Calculated properties

An N atom (in H5N2, which has no bond to the surface; bonded to 3 H and N; donating 2 H bonds to O) of reacted N2H4 (turned into H5N2 (with H from the slab, with no bond to the surface)) on O-terminated TiN(111) (1 ML of O on the sites of the next N layer, with H on one third of the O atoms) (coverage 1.08 per nm²) was studied in PBEsol ΔSCF on r2SCAN+rVV10 geometries (remark: not checked against measurements; an idealized termination; other products may be lower; a charge-transfer final state, so the main line may lie higher), where its ΔBE(N 1s) vs. N bonded to 2 H and N in N₂H₄(g) after adding Φ of the adsorbate-free surface equals 0.39 eV.
Within r2SCAN ΔSCF on r2SCAN+rVV10 geometries, an N atom (in C2H6N; bonded to 2 C, and to Si of the surface) of reacted Sn(NMe2)4 (split into C7H21N3Sn (with CH3 from the slab, with no bond to the surface) and C2H6N (on Si)) on CH₃-functionalized α-cristobalite SiO₂(101) with 4.9 Si–CH₃ sites/nm² (coverage 0.61 per nm²) (remark: not checked against measurements; other products may be lower) is found to have a N 1s binding energy shift with respect to N bound to 2 C and one Sn in gas-phase TDMASn of -0.24 eV, an initial-state term of the nitrogen 1s core-level shift (CLS), taking nitrogen bonded to 2 C and Sn in an isolated Sn[N(CH₃)₂]₄ molecule as zero of -0.06 eV and a final-state (screening) part of the N 1s shift (relative to N bonded to 2 C and Sn in gaseous Sn(NMe2)4) of -0.18 eV.
Within PBEsol ΔSCF on r2SCAN+rVV10 geometries, an N atom (bonded to 2 C and Ti) of intact adsorbed Ti(NMe2)4 on bare MgO(100) (coverage 0.71 per nm²) (remark: not checked against measurements) is found to have a shift in nitrogen 1s binding energy from that of nitrogen bonded to 2 C and Ti in gaseous tetrakis(dimethylamino)titanium of -0.73 eV.
Within PBEsol ΔSCF on r2SCAN+rVV10 geometries, an N atom (in AlCl2H5HfN3; bonded to 2 H and Hf) of the adsorbed product of the step Hf-N-H* + AlCl3 → Hf-N-AlCl2* + HCl (earlier: HfCl4 binds at N-H and loses Cl as HCl, then NH3 replaces the grafted group's Cl with NH2, releasing HCl (three times)) on β-Si3N4(0001) with 6.0 NH2 and 6.0 NH per nm² (coverage 0.67 per nm²) (remark: not checked against measurements; the product may have lower forms) is found to have a N 1s BE shift from N with 3 bonded H neighbors in NH₃ vapor of -4.67 eV.
N on Si's site in zinc-blende SiGe (F-43m) (an ordered alloy, charge +1, atom: N with 4 Ge at 2.12 to 2.13 Å, part of the defect) was studied in HSE06 ΔSCF on r2SCAN geometries (remark: such values missed their lab check; the reference defect: metastable, as the same atoms form a lower defect; one k-point can split like atoms by about 0.3 eV; less sure, as charge may have moved towards the hole), where its N 1s BE shift referenced to the nitrogen-on-silicon defect with charge -1 equals 1.98 eV.
An N atom (bonded to 3 Si at 1.72 to 1.80 Å; 3.5 Å from the defect's centre; 0.4 Å into the amorphous SiO2 from the interface) at a Si dangling bond (backed by three Si) (charge 0; spin moment 1 μB; 1.4 Å into the Si from the interface) in a stack of nitrided SiO2 on Si(001) was studied in HSE06 ΔSCF (remark: atoms' shifts narrowly missed their lab check; one small model of the interface; the mean of any spin-split line), where its ΔEB(N 1s) relative to the same atom in the defect-free system equals -0.02 eV.
An N atom (bonded to 2 H, and to 2 Rh of the surface) of intact adsorbed NH2 on clean Rh(111) surface (coverage 1.01 per nm²) was studied in r2SCAN ΔSCF on r2SCAN+rVV10 geometries (remark: not checked against measurements), where its XPS chemical shift of N 1s vs. N bonded to 3 H in NH₃(g) (adsorbate-free surface work function added) equals -2.32 eV, its initial-state N 1s binding energy shift (vs. N bound to 3 H in gaseous NH₃, work function of the adsorbate-free surface added) equals 2.47 eV and its core-hole screening part of ΔEB(N 1s) relative to N coordinated by 3 H in NH₃(g), with the adsorbate-free work function Φ added equals -4.79 eV.
Within r2SCAN ΔSCF, nitrogen substituting for carbon neighboring an oxygen interstitial (N_C–Oᵢ) in 4H-SiC (P6₃mc, hexagonal) (4H polytype, charge -1, on the C site with 4 Si at 1.89 Å, atom: N with 4 Si at 1.76 to 2.07 Å and 1 O at 2.23 Å, part of the defect) (remark: such values missed their lab check) is found to have a N 1s BE shift referenced to the nitrogen-on-carbon defect with charge +1 of -2.01 eV, an initial-state contribution to the N 1s core-level shift relative to substitutional N on the C site in charge state +1 of -2.03 eV and a final-state contribution to the N 1s core-level shift relative to N on the C site in charge state +1 of 0.02 eV.
Within r2SCAN ΔSCF on r2SCAN+rVV10 geometries, an N atom (bonded to N and C, and to 2 Ru of the surface) of intact adsorbed benzotriazole on clean Ru(0001) surface (coverage 0.99 per nm²) (remark: not checked against measurements) is found to have a core-level N 1s binding-energy shift (relative to N bonded to N and C in gaseous benzotriazole, after adding the adsorbate-free surface's work function) of -1.27 eV, an initial-state part of the N 1s shift (relative to N bonded to N and C in gaseous benzotriazole, after adding the adsorbate-free surface's work function) of 2.52 eV and a final-state (screening) part of the N 1s shift (relative to N bonded to N and C in gaseous benzotriazole, after adding the adsorbate-free surface's work function) of -3.79 eV.
Within HSE06 ΔSCF on r2SCAN+rVV10 geometries, an N atom (in C8H24N4Ta; bonded to 2 C and Ta; one of 2 alike) of reacted Ta(NMe2)5 (split into C8H24N4Ta (on Al and O) and C2H6N (on Al)) on bare (0001) surface of α-Al₂O₃ (coverage 0.73 per nm²) (remark: not checked against measurements; other products may be lower) is found to have a core-level N 1s binding-energy shift (relative to N bonded to 2 C and Ta in gaseous Ta(NMe2)5, the mean over its unlike such atoms) of 1.01 eV.
An N atom (bonded to 2 C and Si) of intact adsorbed SiH3(NiPr2) on RuAl(110) (clean surface) (coverage 1.00 per nm²) was studied in RPBE ΔSCF on r2SCAN+rVV10 geometries (remark: not checked against measurements; at best metastable, as a reacted form is lower), where its N 1s core-level shift (CLS) referenced to N coordinated by 2 C and Si in gas-phase SiH₃(NiPr₂), aligned to the vacuum level by adding the adsorbate-free surface's work function equals -0.56 eV.
Within PBEsol ΔSCF on r2SCAN+rVV10 geometries, an N atom (bonded to 2 C and Si, and to Ga of the surface) of intact adsorbed SiMe3(NMe2) on GaAs(110) (clean surface) (coverage 0.74 per nm²) (remark: not checked against measurements) is found to have a ΔEB(N 1s) relative to N bound to one Si and 2 C in gaseous (CH3)3SiN(CH3)2 of 0.63 eV.
Within r2SCAN ΔSCF on r2SCAN+rVV10 geometries, an N atom (bonded to O, and to Si and Ni of the surface) of intact adsorbed NO on bare NiSi(010), in the setting Pnma, whose b is the shortest axis (coverage 0.89 per nm²) (remark: not checked against measurements; the thin slab distorts; the surface is metastable, as it has a lower form; at best metastable, as a reacted form is lower) is found to have a XPS chemical shift of N 1s vs. N bonded to 3 H in NH₃(g) (adsorbate-free surface work function added) of -2.92 eV, an initial-state N 1s binding energy shift (vs. N bound to 3 H in gaseous NH₃, work function of the adsorbate-free surface added) of 2.67 eV and a core-hole screening part of ΔEB(N 1s) relative to N coordinated by 3 H in NH₃(g), with the adsorbate-free work function Φ added of -5.59 eV.
Within RPBE ΔSCF on r2SCAN+rVV10 geometries, an N atom (in C8H23N4Zr; bonded to 2 C and Zr) of reacted Zr(NMe2)4 (split into C8H23N4Zr (on W) and H (on W)) on clean W(110) surface (coverage 0.88 per nm²) (remark: not checked against measurements; other products may be lower; the hole is probably overscreened in this small cell; a charge-transfer final state, so the main line may lie higher) is found to have a ΔBE(N 1s) vs. N bonded to 2 C and Zr in Zr(NMe2)4(g), after adding the work function Φ of the adsorbate-free surface of 0.16 eV.
Within r2SCAN ΔSCF on r2SCAN+rVV10 geometries, an N atom (bonded to O, and to 3 Cu of the surface) of intact adsorbed NO on clean Cu(111) surface (coverage 1.14 per nm²) (remark: not checked against measurements) is found to have a XPS chemical shift of N 1s vs. N bonded to 3 H in NH₃(g) (adsorbate-free surface work function added) of -1.40 eV, an initial-state N 1s binding energy shift (vs. N bound to 3 H in gaseous NH₃, work function of the adsorbate-free surface added) of 4.80 eV and a core-hole screening part of ΔEB(N 1s) relative to N coordinated by 3 H in NH₃(g), with the adsorbate-free work function Φ added of -6.20 eV.
An N atom (bonded to 2 C and Si, and to Hf of the surface) of intact adsorbed SiMe3(NMe2) on monoclinic HfO₂ (1̄11) surface after fluorination (18.3 × 10¹⁴ F atoms/cm²) (coverage 0.76 per nm²) was studied in HSE06 ΔSCF on r2SCAN+rVV10 geometries (remark: not checked against measurements; the surface is metastable, as it has a lower form; a bond of the surface opens), where its ΔEB(N 1s) relative to N bound to one Si and 2 C in gaseous (CH3)3SiN(CH3)2 equals 3.01 eV.